Simulation summary

r2SCAN run on Cu2HgSe4Si (space group I-42m), (001) in-plane biaxial strain of -3% finished: lowest optical phonon frequency at Γ (imaginary shown as negative) = 35.32 cm⁻¹
r2SCAN run on ordered InP0.2As0.4Sb0.4 (space group C2/m) finished: unit-cell edge length a = 13.71 Å, lattice parameter b = 4.054 Å, lattice parameter c = 10.34 Å, D_calc = 6.719 g/cc, average distance from each atom to its closest neighbor = 2.821 Å, conventional unit cell angle β = 120.9 degrees